Calculations on MgSc2SnN4 [I-42m] with HSE06 hybrid DFT yield a volume of 14.2 Å³/atom.